Simulation summary

[a collision-limit estimate on ωB97M-V//PBE0-D3(BJ)] gas-phase reaction TaCl5(SMe2) → TaCl5 + Me2S (remark: not checked against measurements): upper bound on log10(k∞/s⁻¹) at 200 °C = 8.3, upper bound on log10(k∞/s⁻¹) at 300 °C = 10.0, upper bound on log10(k∞/s⁻¹) at 400 °C = 11.2
[optB88-vdW//rev-vdW-DF2] Cu(acac)2 adsorbed on Al-terminated θ-CuAl2(001) precovered with 10.9 O per nm², 1.83 nm² cell, acac: acetylacetonate (remark: the same calculation in rev-vdW-DF2 missed its lab check on clean surfaces; the surface itself rearranges; the layer rearranges into a lower form than its reference; an adsorbed state may be short-lived; it may split as it lands; a bond is so stretched that an adsorbate may be little more than its pieces; it binds differently on the clean surface): adsorption energy difference from the bare surface (positive if weaker) = 0.03 eV
[ωB97X-D3(BJ)] gaseous OsBr⁻, quintet, anion of: osmium monobromide: net atomic charge of osmium in the Hirshfeld scheme = -0.55 e, net atomic charge of bromine in the Hirshfeld scheme = -0.45 e, Os Hirshfeld spin population = 3.77, Br Hirshfeld spin population = 0.23
[r2SCAN+rVV10 + spin-orbit coupling] V replacing Mo in isolated single-layer 2H-MoSe₂ (remark: such values missed their lab check): (0/+1) defect level above the top of the valence band = -0.30 eV, (0/+1) defect level below the bottom of the conduction band = 1.76 eV, position of the +1/0 defect transition level relative to E_vac = -5.78 eV, (−1/0) defect level above the top of the valence band = 0.43 eV, (−1/0) defect level below the bottom of the conduction band = 1.04 eV, position of the 0/-1 defect transition level relative to E_vac = -5.05 eV